DFT results

[DD-PBE0 on HSE06 geometries] monoclinic zirconium(IV) oxide (P21/c), point defect Hg(Zr), charge -1, spin 1/2, about C1 symmetry, nucleus: O with 2 Zr at 2.01 to 2.10 Å and 1 Hg at 2.12 Å, 2.69 Å from the atom with the most spin (remark: this charge is never the stable one): isotropic ¹⁷O hyperfine coupling a = -49.0 MHz, axial ¹⁷O hyperfine coupling b (A∥ = a + 2b) = -32.5 MHz, quadrupole coupling eQVzz/h of ¹⁷O = -5.54 MHz, net spin on the atom (in its Voronoi cell) = 0.192 electrons
[rev-vdW-DF2] bare Ta(110), ordered monolayer of the carboxylic acid C13H10O2 (R-COOH → RCOO* + ½ H2, R = biphenyl-4-yl), 4.35 molecules per nm², 2 per cell (remark: this kind of calculation missed its lab check; a carboxylate has bent over, and binds through its carbon too): monolayer thickness (from the uncoated surface's top atom to the molecules', not counting H) = 10.1 Å